DFT results

Compound, Case, Method, Theoretical LDA band gap [eV], measured
orthorhombic-II HfO2, compare: structure, DFT-LDA, 3.24, HfO2 (phase not stated): band gap = 5.68 eV (approximate value)